## alpha-Al₂O₃, Si-vacancy pair (Si_Al–Va_Al), charge -1, spin 1/2, about C1 symmetry, nucleus: Al with 6 O at 1.91 to 1.93 Å, part of the defect, 3.75 Å from the atom with the most spin
r2SCAN on HSE06 geometries results
quadrupole coupling eQVzz/h of ²⁷Al: 3.42 MHz
net spin on the atom (in its Voronoi cell): 0.000 electrons